ordered Hf0.5Zr0.5O2 (No. 7), pair made of a H interstitial and a W substitutional on Hf, net spin moment: 1 μB for charge -2, 0 μB for charge -3, metastable defect configuration for charge -2 | HSE (remark: the host also self-traps holes; such energies were too low in their lab check) | vertical luminescence energy for valence-band hole capture, initial defect charge -3: 3.87 eV
wurtzite AlN (P63mc), Cr on Al's site, net spin 2 μB at charge +1 and 3 μB at charge 0 | r²SCAN (remark: such energies were too low in their lab check) | vertical emission energy for radiative capture of an electron by the defect in charge state +1: 1.85 eV | E_opt (vertical), electron photoionization to the conduction band from charge 0: 3.46 eV | vertical luminescence energy for valence-band hole capture, initial defect charge 0: 1.45 eV | vertical absorption energy for exciting a valence band electron to the defect at charge +1: 3.06 eV